Within rVV10, Al2Ga4As3I3 (space group Cm) is found to have a volumetric mass density of 4.431 g/cm^3, a mean NN distance of 2.591 angstrom, a unit-cell parameter a of 16.22 angstrom, a length of lattice vector b of 4.073 angstrom, a lattice parameter c of 11.03 angstrom and a lattice angle β of the conventional cell of 105.2 °.
Within PBE+D3(BJ), ordered In0.6Al0.2Ga0.2P0.6As0.4 (space group Cm) (remark: doubtful: it includes the strain energy of another functional's geometry) is found to have a heat of formation of -0.3 eV atom⁻¹.
Within optB88-vdW, an isolated sheet of Cu2WS4 (copper tungsten sulfide) (space group P-42m) (3-layer) is found to have an IP of 6.0 eV.
Within LDA, Sn2GeSi21 (space group Cmm2) (remark: doubtful: it includes the strain energy of another functional's geometry) is found to have an enthalpy of mixing ΔH_mix from the Cmm2 end members GeSi7 and SnSi7 of 2.085 meV atom⁻¹.